1. A15 Cr3Ir, +3% biaxial strain in the (001) plane, other dimensions held: DFT-r2SCAN shortest distance from Ir to its first shell of neighbours 2.610 Å, longest distance from Ir to its first shell of neighbours 2.636 Å
2. MgIrZn2O6 [R3], at 15 GPa: DFT-r2SCAN (remark: doubtful) shortest distance from Ir to its first shell of neighbours 1.911 Å, longest distance from Ir to its first shell of neighbours 1.923 Å